{"compound": "monoclinic Na2BeB2O5", "space_group": "C2/c", "system": "substitutional Si impurity at the B site", "method": "r²SCAN with HSE06 band edges", "photoluminescence linewidth at 300 K for recombination of a valence-band hole with the defect in charge state -1 [eV]": 0.99}
{"compound": "trigonal MgZnSe2", "space_group": "P3m1", "system": "substitutional F impurity at the Se site, 1b site (1/3, 2/3, 0.13)", "method": "r²SCAN+rVV10 with HSE06 band edges", "photoluminescence linewidth at 300 K for recombination of a valence-band hole with the defect in charge state -1 [eV]": 0.57}
{"compound": "monoclinic Ca2BiGaO6", "space_group": "P2_1/c", "system": "Ca-site vacancy", "method": "r²SCAN with HSE06 band edges", "spectral width of the emission at T = 300 K (e⁻ capture, initial q = -1) [eV]": 0.50}
{"compound": "monoclinic YSeF", "space_group": "P2_1/m", "system": "substitutional Zr impurity at the Y site, 2e site (0.54, 0.25, 0.37)", "method": "r²SCAN with HSE06 band edges", "photoluminescence linewidth at 300 K for recombination of a valence-band hole with the defect in charge state 0 [eV]": 0.35}
{"compound": "cubic Li3AlN2", "space_group": "Ia-3", "system": "substitutional Fe impurity at the Li site", "method": "r²SCAN with HSE06 band edges", "spectral width of the emission at T = 300 K (e⁻ capture, initial q = +2) [eV]": 0.60}
{"compound": "tetragonal Sr2MgMoO6", "system": "substitutional La impurity at the Sr site", "method": "r²SCAN with HSE06 band edges", "remark": "further charges may be stable; Its formation energy is below zero at every Fermi level, so either the crystal takes up this defect in bulk, or a competing phase that would limit it isn't listed", "photoluminescence linewidth at 300 K for recombination of a valence-band hole with the defect in charge state 0 [eV]": 0.59}
{"compound": "2H-MoS2", "space_group": "P6_3/mmc", "system": "substitutional I impurity at the S site", "method": "HSE", "photoluminescence linewidth at 300 K for recombination of a valence-band hole with the defect in charge state 0 [eV]": 0.18}
{"compound": "FeSi4As4", "space_group": "P1", "system": "As vacancy, site 1a at 0.16 0.02 0.31", "method": "r²SCAN with HSE06 band edges", "remark": "further charges may be stable", "photoluminescence linewidth at 300 K for recombination of a valence-band hole with the defect in charge state -1 [eV]": 0.22}
{"compound": "monoclinic Ag2Ga2SeS3", "space_group": "C2", "system": "S-site vacancy, crystallographic site 4c, frac. coords. [0.25, 0.23, 0.29]", "method": "r²SCAN with HSE06 band edges", "photoluminescence linewidth at 300 K for recombination of a valence-band hole with the defect in charge state -1 [eV]": 0.28}
{"compound": "triclinic AgBi3O2(PO4)2", "space_group": "P1", "system": "interstitial H atom", "method": "r²SCAN with HSE06 band edges", "photoluminescence linewidth at 300 K for recombination of a valence-band hole with the defect in charge state 0 [eV]": 0.65}